Simulation summary

Within r2SCAN ΔSCF on r2SCAN+rVV10 geometries, an F atom (in F5H5HfN3W; bonded to W and Hf) of the adsorbed product of the step Hf-N-H* + WF6 → Hf-N-WF5* + HF (earlier: HfCl4 binds at N-H and loses Cl as HCl, then NH3 replaces the grafted group's Cl with NH2, releasing HCl (three times)) on β-Si3N4(0001) termination carrying 6.0 NH2 + 6.0 NH per nm² (areal coverage of 0.67 per square nanometer) (remark: not checked against measurements; the product may have lower forms) is found to have a core-level F 1s binding-energy shift (relative to F bonded to W in gaseous WF6) of -4.53 eV, an initial-state part of the F 1s shift (relative to F bonded to W in gaseous WF6) of -3.41 eV and a final-state (screening) part of the F 1s shift (relative to F bonded to W in gaseous WF6) of -1.12 eV.
Within ωB97M-V/SMD//B3LYP-D4, the aqueous Ge(GeH3)(OH)2–H + F⁻ reaction (Ge–H scission, cluster model of germanium) (associative pathway, 3 additional explicit waters, etchant concentration 1 mol/L) (remark: this method missed its lab check; the change with temperature is unreliable; ωB97M-V's barriers for Ge and SiGe are far above those from measured etch rates) is found to have a Gibbs energy barrier at 80 °C (largest rise from the reactants or any minimum reached first) of 158.0 kJ/mol and a log10 of the Eyring rate per bond in s⁻¹ (80 °C, 1 mol/L of etchant) of -10.5.
gaseous TiCl4(NH3)⁺ (doublet, cation of: amminetetrachlorotitanium) was studied in ωB97X-D3(BJ), where its shortest Ti-Cl distance (center to ligand) equals 2.123 Å, its longest Ti-Cl distance (center to ligand) equals 2.320 Å, its Ti-N distance equals 2.154 Å, its smallest Cl-Ti-Cl angle equals 66 degrees, its largest Cl-Ti-Cl angle equals 124 degrees and its smallest Cl-Ti-N angle equals 84 degrees.
Within PBEsol ΔSCF on r2SCAN+rVV10 geometries, a C atom (in C2H5; bonded to 2 H and C, and to 3 Ru of the surface) of reacted GaEt3 (split into C2H5Ga (on Ru) and 2 × C2H5 (on Ru)) on bare Ru(0001) (coverage 0.99 per nm²) (remark: not checked against measurements; other products may be lower) is found to have a core-level C 1s binding-energy shift (relative to C bonded to 2 H, C and Ga in gaseous GaEt3, after adding the adsorbate-free surface's work function) of 0.17 eV.
an interstitial carbon impurity at the (011) twin interface in C54 TiSi2 (3.53 solute atoms nm⁻², cell setting with a shortest and c longest) was studied in LAK + Landauer transport (remark: the same calculation in r2SCAN missed its lab check on pure metals' clean boundaries), where its specific resistance added to the clean boundary's equals 1.21 fΩ m², its specific resistance equals 2.02 fΩ m², its mean electron reflection probability equals 55.5 % and its Landauer conductance per area equals 0.2744 ×10¹⁵ S/m².
a regular O atom (as a self-trapping site) near the interface of SiO2 on Si3N4 (a-SiO2 side, 1.7 Å from interface 2, site with 2 Si nearest neighbors) was studied in DFT-r2SCAN (remark: one site in one model; shallow levels aren't counted), where its stable charge across the gap of amorphous Si3N4 equals 0.00 e.
Within DD-RSH-CAM, interstitial Si in α-Al2O3 (R-3c) (remark: a lower state may be missing; a charge may not be stable; the host's gap may be too wide; this method missed its lab check) is found to have a transition level above valence band (+4/+3) of 5.54 eV, a transition level below conduction band (+4/+3) of 4.44 eV, a transition level above valence band (+3/+2) of 5.69 eV and a transition level below conduction band (+3/+2) of 4.29 eV.
The reaction Si* + TaF5(g) → [1 Ta in Si's place, with 1 F adsorbed]* + SiF4(g) at a top Si atom (originally bonded to 4 O) on amorphous SiO2 with 1.4 free OH per nm² (lateral cell area of 1.45 nm²) was studied in rev-vdW-DF2//r2SCAN+rVV10 (remark: not checked against measurements; one patch of a glass that a learned potential made; the site is in a strained three-membered ring; the surface is metastable, as it has a lower form), where its reaction energy of the conversion equals -1.04 eV.
The reaction O-H* + Mo(cht)(CO)3 → O-Mo(CO)3(cht·H)* (Mo(cht)(CO)3 = tricarbonyl(cycloheptatriene)molybdenum) on amorphous MoO3 slab with a surface OH density of 4.1 per nm², modeling the native oxide on molybdenum (lateral cell area: 1.46 nm²) was studied in optB88-vdW//r2SCAN+rVV10 (remark: r2SCAN+rVV10 missed its lab check on barriers; its electronic state is in doubt; one patch of a glass that a learned potential made), where its transition-state energy (relative to the separated reactants) equals 0.67 eV.
the reaction Cu(acac)* + O* → Cu(CH3C(O)CHC(CH2)O)* + OH* on Cu(111) (acac: acetylacetonate) was studied in harmonic transition-state theory on RPBE//rev-vdW-DF2, where its log10 of the forward rate constant in s⁻¹ (200 °C, per site at unit coverages) equals -0.4, its log10 of the forward rate constant in s⁻¹ (300 °C, per site at unit coverages) equals 1.6, its log10 of the forward rate constant in s⁻¹ (400 °C, per site at unit coverages) equals 3.1 and its log10 of the backward rate constant in s⁻¹ (300 °C, per site at unit coverages) equals 8.9.
the surface reaction MoF3(a) → MoF2(a) + F(a) on the Si termination of hexagonal MoSi2(10-11) was studied in harmonic transition-state theory on r2SCAN+rVV10//rev-vdW-DF2 (remark: the same calculation in rev-vdW-DF2 missed its lab check on barriers; the saddle has no imaginary mode on a rigid slab; the barrier may be too low, as DFT didn't follow the whole path; the barrier may be far too high, as the path may not begin at the reactant's lowest pose; the path may not begin at the reactant's pose), where its log10 of the backward rate constant in s⁻¹ (300 °C, per site at unit coverages) equals 1.6.
the aqueous cleavage of the Si-Ge bond of Si(GeH3)(OH)2-GeH3 (a cluster model of SiGe) by F⁻ with NH4⁺ (3 further explicit waters, etchant at 1 mol/L, its parts already together, associative path) was studied in ωB97M-V/SMD//B3LYP-D4 (remark: this method missed its lab check; ωB97M-V's barriers for Ge and SiGe are far above those from measured etch rates), where its gas-phase electronic part of the Gibbs energy barrier at 25 °C equals -54.1 kJ/mol, its continuum solvation part of the Gibbs energy barrier at 25 °C equals 20.9 kJ/mol, its zero-point part of the Gibbs energy barrier at 25 °C equals 10.9 kJ/mol, its thermal enthalpy part of the Gibbs energy barrier at 25 °C equals -1.2 kJ/mol and its entropic (-TΔS) part of the Gibbs energy barrier at 25 °C equals 58.6 kJ/mol.
Within harmonic transition-state theory on rev-vdW-DF2, C2H4* ⟶ CH2CH* + H* at the Ni-terminated (100) facet of δ-phase Ni2Si (lattice constants b < a < c) (remark: this method missed its lab check on barriers) is found to have a log10 of the forward rate constant in s⁻¹ (200 °C) of 3.8, a log10 of the forward rate constant in s⁻¹ (300 °C) of 5.3, a log10 of the forward rate constant in s⁻¹ (400 °C) of 6.4, a log10 of the backward rate constant in s⁻¹ (300 °C, per site at unit coverages) of 9.4 and a log10 of the reaction probability per collision from the gas (300 °C) of -0.1.
Within harmonic transition-state theory on r2SCAN+rVV10//rev-vdW-DF2, scission of CH2CHCC* into CHCHCC* and H* on the (011) face of PtSi terminated by Si (axes b < a < c) (remark: the same calculation in rev-vdW-DF2 missed its lab check on barriers) is found to have a log10 of the backward rate constant in s⁻¹ (300 °C, per site at unit coverages) of -0.1.
Within transition-state theory on HSE06-D3(BJ)//r2SCAN+rVV10, the reaction OH* + BuSH → SBu* + H2O (BuSH = butanethiol) on GaN(0001), with OH on three in four of the top Ga atoms and H2O on the rest (1.05 nm² cell, gas at 10 Pa) (remark: r2SCAN+rVV10 missed its lab check on sticking probabilities; a lower path may exist; other bonds change too; the polar slab has an unscreened field; the slab has a lower form) is found to have a log10 of the net rate per site in s⁻¹, ignoring competing reactions (150 °C) of -8.1, a log10 of the net rate per site in s⁻¹, ignoring competing reactions (250 °C) of -7.0, a log10 of the net rate per site in s⁻¹, ignoring competing reactions (350 °C) of -6.3 and a log10 of the net rate per site in s⁻¹, ignoring competing reactions (450 °C) of -5.8.
a slab model of the tetragonal Hf0.5Zr0.5O2 (101) surface (P42/nmc, free-standing, 5 cation layers) (indexed on a 3.6 × 3.6 × 5.2 Å cell, Hf and Zr in alternate planes, in-plane lattice relaxed, with areas as cut, bare) was studied in r2SCAN+rVV10 (remark: not checked against measurements), where its mean bond length in cation layer 1 (counted from the face with the higher vacuum level) equals 2.159 Å, its mean bond length in cation layer 2 (counted from the face with the higher vacuum level) equals 2.147 Å, its mean bond length in cation layer 3 (counted from the face with the higher vacuum level) equals 2.144 Å, its mean bond length in cation layer 4 (counted from the face with the higher vacuum level) equals 2.150 Å and its mean bond length in cation layer 5 (counted from the face with the higher vacuum level) equals 2.160 Å.